First-principles data

When (Er, Ta) co-doped rutile TiO$_2$ with 1 Er and 1 Ta on Ti sites in 16 formula units (lowest arrangement found, stress-free, space group Cm, the ideal rutile cell's axes a ≤ b, single domain at 0 K and fixed strain) is calculated with r2SCAN+rVV10 with PBEsol's Born charges and ε∞ (remark: this method missed its lab check; the rutile cell can't hold a distortion that may lower it; a very soft mode makes the permittivity uncertain along one axis; functionals disagree on how polar it is; the cell is polar, so this may be a frozen ferroelectric's response; undoped rutile TiO2 comes out much too soft), the lowest principal value of the static dielectric constant κ is 243, the intermediate principal static relative permittivity is 357 and the maximum principal static relative permittivity is 650.

We ran DFT-PBEsol on a perovskite cell of 8 SrHfO$_3$ units with co-substitution of 1 Hf by In and 1 O by F (lowest arrangement found, stress-free, space group P1, pseudocubic axes a ≤ b ≤ c, single domain at 0 K and fixed strain) (remark: the same calculation in r2SCAN+rVV10 missed its lab check) and found that its lowest principal value of the static dielectric constant κ is 23.6, its intermediate principal static relative permittivity is 26.7 and its maximum principal static relative permittivity is 29.4.

When a (110) superlattice of rock-salt MgO and ZnO (3 and 1 cation planes in turn, stress-free, space group Pmmm, pseudocubic axes a ≤ b, single domain at 0 K and fixed strain) is calculated with DFT-PBEsol (remark: not checked against measurements; r2SCAN+rVV10 misses the rise in permittivity seen in real (Be,Mg)O films), the lowest principal value of the static dielectric constant κ is 12.3, the intermediate principal static relative permittivity is 12.7 and the maximum principal static relative permittivity is 13.7.

When a perovskite cell of 8 CaTiO$_3$ units with co-substitution of 3 Ca by Nd and 3 Ti by Al (one quasi-random cell, stress-free, space group P1, pseudocubic axes a ≤ b ≤ c, single domain at 0 K and fixed strain) is calculated with DFT-PBEsol (remark: the same calculation in r2SCAN+rVV10 missed its lab check; the perovskite cell's tilts and polarity may come from its cation order; the cell is polar, so this may be a frozen ferroelectric's response; r2SCAN+rVV10 overestimates undoped CaTiO3's permittivity), the lowest principal value of the static dielectric constant κ is 40.9, the intermediate principal static relative permittivity is 62.9 and the maximum principal static relative permittivity is 74.7.